Computed values

ordered Cs0.75Rb0.25AuO (space group Imm2, No. 44) by GGA-PBEsol => speed of sound (shear waves, polycrystal) 1.195 km/s, θ_D from the mean sound velocity 135.5 K
ordered ScCu2Al2.5Ga0.5 (space group Cmmm, No. 65) by PET-OMat-S (machine-learned potential) => speed of sound (shear waves, polycrystal) 3.670 km/s, θ_D from the mean sound velocity 481.5 K
KRbZrCl4Br2 (space group I-4) by MACE-MPA-0 (machine-learned potential) => speed of sound (shear waves, polycrystal) 1.009 km/s, θ_D from the mean sound velocity 103.2 K
PdPt5B4 (space group C2) by PET-OMAD-S (machine-learned potential) => speed of sound (shear waves, polycrystal) 2.288 km/s, θ_D from the mean sound velocity 334.2 K
Li2SnPb3Cl10 (space group P1) by MACE-MPA-0 (machine-learned potential) (remark: doubtful: it relaxed to a cell whose proportions differ from the given one's by over 8%) => speed of sound (shear waves, polycrystal) 1.163 km/s, θ_D from the mean sound velocity 124.2 K
Zr4TiMn7V4 intermetallic (space group I4mm, No. 107) by MACE-MPA-0 (machine-learned potential) => speed of sound (shear waves, polycrystal) 2.354 km/s, θ_D from the mean sound velocity 324.1 K
Cs3Bi3S3Te2Se (space group Cm, No. 8) by GGA-PBEsol => speed of sound (shear waves, polycrystal) 1.718 km/s, θ_D from the mean sound velocity 176.9 K
AlGaTe5 (space group I-4) by PET-OMat-S (machine-learned potential) => speed of sound (shear waves, polycrystal) 1.796 km/s, θ_D from the mean sound velocity 180.1 K
Ga4Ge2SeS (space group I-4) by r²SCAN => speed of sound (shear waves, polycrystal) 2.762 km/s, θ_D from the mean sound velocity 321.4 K
Ta4CrMn (space group Amm2) by PET-OMat-S (machine-learned potential) => speed of sound (shear waves, polycrystal) 2.060 km/s, θ_D from the mean sound velocity 275.0 K
ordered VCoSi0.25Ge0.75 (space group P-43m, No. 215) by GGA-PBEsol => speed of sound (shear waves, polycrystal) 3.731 km/s, θ_D from the mean sound velocity 522.8 K
Mn2NbGe (space group Ama2) by PET-OMat-S (machine-learned potential) => speed of sound (shear waves, polycrystal) 2.596 km/s, θ_D from the mean sound velocity 360.0 K
ordered In0.6Al0.4As0.2Sb0.8 (space group C2, No. 5) by GGA-PBEsol => speed of sound (shear waves, polycrystal) 2.205 km/s, θ_D from the mean sound velocity 233.4 K
La2Co5IrRh4 intermetallic (space group C2/m, No. 12) by MACE-MPA-0 (machine-learned potential) => speed of sound (shear waves, polycrystal) 2.271 km/s, θ_D from the mean sound velocity 299.3 K
ordered Cd0.6Zn0.4Se0.2Te0.5S0.3 (space group Pm, No. 6) by Stillinger-Weber (force field) => speed of sound (shear waves, polycrystal) 2.222 km/s, θ_D from the mean sound velocity 244.9 K
ordered MgYRh2Sn1.5Si0.5 (space group Cm, No. 8) by PET-OMat-S (machine-learned potential) => speed of sound (shear waves, polycrystal) 2.484 km/s, θ_D from the mean sound velocity 306.7 K
ordered LuAl0.5Ga0.5C (space group Pm, No. 6) by GGA-PBEsol => speed of sound (shear waves, polycrystal) 3.221 km/s, θ_D from the mean sound velocity 430.8 K
HfZr5Sn2Ge (space group Amm2) by SevenNet-0 (machine-learned potential) => speed of sound (shear waves, polycrystal) 1.591 km/s, θ_D from the mean sound velocity 190.7 K
Ca2H3F (space group Pmc2_1, No. 26) by SevenNet-l3i5+D3(BJ) (machine-learned potential) => speed of sound (shear waves, polycrystal) 3.353 km/s, θ_D from the mean sound velocity 486.8 K
In3P2As (space group C2, No. 5) by GGA-PBEsol => speed of sound (shear waves, polycrystal) 2.445 km/s, θ_D from the mean sound velocity 273.2 K
Co8Al3B (space group P422) by MACE-MPA-0 (machine-learned potential) => speed of sound (shear waves, polycrystal) 2.332 km/s, θ_D from the mean sound velocity 348.9 K
BaSrZrMnO6 (space group F-43m, No. 216) by MACE-MPA-0 (machine-learned potential) (remark: not the ground state) => speed of sound (shear waves, polycrystal) 3.742 km/s, θ_D from the mean sound velocity 521.9 K
Ni2Pd2Au3In2 intermetallic (space group Cm, No. 8) by r²SCAN => speed of sound (shear waves, polycrystal) 1.564 km/s, θ_D from the mean sound velocity 209.7 K
HfTi2N (space group Cmmm) by GGA-PBEsol => speed of sound (shear waves, polycrystal) 3.435 km/s, θ_D from the mean sound velocity 465.6 K